Calculated properties

We ran mBJ on orthorhombic SiSe2 in Ibam and found that its computed TB-mBJ bandgap is 2.40 eV. When SiSe2 (phase not stated) is measured, the band gap is 2.4 eV.

We ran mBJ on CrF<sub>6</sub> in R-3, No. 148 and found that its computed TB-mBJ bandgap is 2.62 eV.